Computed values

DFT-r2SCAN run on Pr2Fe2O3Se2 (I4/mmm) finished: mean Bader basin volume (Pr) = 18.2 Å³, mean Bader basin volume (Fe) = 10.7 Å³, mean Bader basin volume (O) = 13.0 Å³, mean Bader basin volume (Se) = 28.4 Å³
DFT-r2SCAN run on Ti2Fe2Co2InAl (P-4m2) finished: mean Bader basin volume (Ti) = 9.9 Å³, mean Bader basin volume (Fe) = 15.6 Å³, mean Bader basin volume (Co) = 16.1 Å³, mean Bader basin volume (In) = 16.9 Å³, mean Bader basin volume (Al) = 7.6 Å³
r2SCAN+rVV10 run on Ba2IrPdN (P4/mmm) finished: nearest neighbours (Ir–N) = 1.86 Å, nearest neighbours (Ba–N) = 2.86 Å, nearest neighbours (Ba–Pd) = 3.41 Å
DFT-r2SCAN run on CaY4S7 (Cm, no. 8) finished: hole mass (at 3° from the normal to the ab plane) = 0.36 m_e, hole mass (at 3° from a) = 1.7 m_e, hole mass (along b) = 2.6 m_e
DFT-r2SCAN run on LaMnIrSi2 (I-4m2, no. 119) finished: mean Bader basin volume (La) = 20.2 Å³, mean Bader basin volume (Mn) = 12.3 Å³, mean Bader basin volume (Ir) = 23.2 Å³, mean Bader basin volume (Si) = 16.4 Å³
r2SCAN+rVV10 run on NiInZrTe3 (P21/m, no. 11) finished: volume = 27.2 Å³ per atom
DFT-r2SCAN run on ordered Mg0.5Zn0.5Se0.5S0.5 (P3m1, no. 156) finished: electrons per atom (filled shells, Zn 3d) = 10, band centre from the valence band top (filled shells, Zn 3d) = -5.99 eV, electrons per atom (filled shells, Se 4p) = 5.4, band centre from the valence band top (filled shells, Se 4p) = -1.62 eV, electrons per atom (filled shells, S 3p) = 5.3, band centre from the valence band top (filled shells, S 3p) = -2.26 eV
r2SCAN+rVV10 run on Rb2OSeCl4 (Cmcm, no. 63) finished: hole mass (along a) = 1.4 m_e, hole mass (along c) = 23 m_e
r2SCAN+rVV10 run on Ca3BiTe4 (I4/mmm, no. 139) finished: net magnetic moment = 0.00 μB per atom
DFT-r2SCAN run on Ba4ZnAl3 (Pmm2, no. 25) finished: elastic constant (C11) = 68.6 GPa, elastic constant (C12) = 4.0 GPa, elastic constant (C13) = 9.4 GPa, elastic constant (C22) = 45.7 GPa, elastic constant (C23) = 20.2 GPa, elastic constant (C33) = 33.0 GPa
r2SCAN+U run on CuHgPuO5 (C2/c, no. 15) finished: net magnetic moment = 0.12 μB per atom
DFT-r2SCAN run on Y2PtGa (P4/mmm, no. 123) finished: plasma frequency = 4.30 eV, rms Fermi velocity = 5.98 ×10⁵ m/s, resistivity times mean free path = 16.9 ×10⁻¹⁶ Ω m², lowest plasma frequency = 3.52 eV, highest plasma frequency = 4.64 eV, resistivity times mean free path along best axis = 14.6 ×10⁻¹⁶ Ω m²